{"compound": "NiSi", "space_group": "Pnma", "system": "Pt randomly substituted for Ni, 3.1 per 100 lattice sites, or 6% of the Ni sites", "method": "PBEsol", "shortest Pt–Pt distance [angstrom]": 2.76, "shortest Pt–Ni distance [angstrom]": 2.64, "shortest Pt–Si distance [angstrom]": 2.34, "shortest Ni–Ni distance [angstrom]": 2.60, "shortest Ni–Si distance [angstrom]": 2.21, "shortest Si–Si distance [angstrom]": 2.56}